N2H4* decomposition to 2 NH2* on the (0001) surface of ruthenium already carrying 1.3 cyclopentadienyl (Cp) groups per square nanometer (surface cell area 1.59 nm²) was studied in rev-vdW-DF2 (remark: this method missed its lab check on clean surfaces' barriers; the clean surface's cell may differ in width), where its TS energy shift, covered minus clean surface, gas-referenced equals 0.29 eV. the reaction HCOOH* → CHOH* + O* on Mo(110) precovered with 2.3 (Cp) per nm² (1.75 nm² cell) was studied in rev-vdW-DF2 (remark: this method missed its lab check on clean surfaces' barriers; the barrier may be too high, as the path starts above the reactants' lowest state; the clean surface's cell may differ in width), where its TS energy shift, covered minus clean surface, gas-referenced equals 0.13 eV.